Calculated properties

We ran r2SCAN+rVV10 on HCl-loaded (2.0 per nm²) GaN(10-10) with one OH bound to each top Ga and one H bound to each top N (0.99 nm² surface cell) and found that its number of severed backbonds in the slab cell is 0.
We ran r2SCAN+rVV10 on hydroxylated α-Al2O3(1-102), with 4.1 terminal OH and 4.1 bridging OH per nm², after adsorbing 6.6 HCl per nm² (1.22 nm² surface cell) (remark: a rebuilt layer, which a real surface needn't reach; the starting surface has a lower form) and found that its number of severed backbonds in the slab cell is 5.
When rhodium (100) surface, bare before adsorption, with 7.0 × 10¹⁴ S atoms/cm² adsorbed (1.15 nm² surface cell) is calculated with r2SCAN+rVV10 (remark: its electronic state is in doubt; r2SCAN+rVV10's magnetism here may be an artefact), the number of severed backbonds in the slab cell is 0.
When HCl-loaded (8.6 per nm²) AlN(10-10) with one OH bound to each top Al and one H bound to each top N (0.93 nm² surface cell) is calculated with r2SCAN+rVV10 (remark: a rebuilt layer, which a real surface needn't reach; the starting surface has a lower form), the number of severed backbonds in the slab cell is 17.
We ran r2SCAN+rVV10 on monolayer-H-terminated 4H-SiC(000-1), one H per surface C atom, after adsorbing 1.0 HF per nm² (0.98 nm² surface cell) (remark: a rebuilt layer, which a real surface needn't reach; on the hexagonally stacked one of this polytype's two terraces) and found that its number of severed backbonds in the slab cell is 1.
We ran r2SCAN+rVV10 on (010)-oriented α-phase MoO3 (initially adsorbate-free) with 2 Cl substituted per O removed, at 5.4 O removed per nm² (1.29 nm² surface cell) (remark: a rebuilt layer, which a real surface needn't reach; the slab may be too thin) and found that its number of severed backbonds in the slab cell is 3.
When a hydroxylated tetragonal SrTiO3(001) surface with SrO termination in reconstructed form, carrying OH that bridge two Sr and lattice OH, after 1.7 HF per nm² have adsorbed (1.21 nm² surface cell) is calculated with r2SCAN+rVV10, the number of severed backbonds in the slab cell is 0.